formula  system  theory  remark  Zn 1s XPS binding energy shift (initial-state approximation) referenced to the mean of all Zn sites in the defect-free film [eV]  initial-state ΔBE(Zn 1s) vs. the same atom without the defect [eV]
amorphous InGaZnO4  Zn atom (bonded to 5 O; 3.82 Å from the defect) at an O vacancy holding two H (charge 0; as two H on metals; the missing O was bonded to 1 Ga and 3 Zn; nearest metals Zn at 1.7 Å, Zn at 1.9 Å, Zn at 2.5 Å, Ga at 3.1 Å and In at 3.4 Å)  r2SCAN meta-GGA  not checked against measurements; a learned potential made the glass; with the core hole its sign may differ  -0.50  -0.03